Cu$_{2}$NiPSe$_{4}$ in No. 1
functional: r2SCAN
resistivity times mean free path along worst axis: 438 ×10⁻¹⁶ Ω m²

Y3Sc3RuBi2 in P-62m
functional: r2SCAN+rVV10
resistivity times mean free path along worst axis: 35.9 ×10⁻¹⁶ Ω m²
spin polarisation of current: 23 %